* YZn4Ga (Cmmm): PET-OMat-S (machine-learned potential) formation energy -0.29 eV per atom
* HfPdNiAl (F-43m, #216): r²SCAN N(E) within ~0.2 eV of EF 0.614 states/eV per atom, Fermi velocity averaged over the Fermi surface 4.395 10⁵ m/s, ΔE (vs. P-3m1 phase) 32.54 meV/atom
* In2GaAlO6 (Cm, #8), biaxially strained by +0.5% in the (010) plane: SevenNet-0 (machine-learned potential) energy difference ΔE with respect to the unstrained lattice 0.459 meV/atom, mean biaxial stress (tension positive) 1.180 GPa
* Na6CdSn2 (C2/m): revTPSS (remark: doubtful: it includes the strain energy of another functional's geometry) formation energy -0.18 eV per atom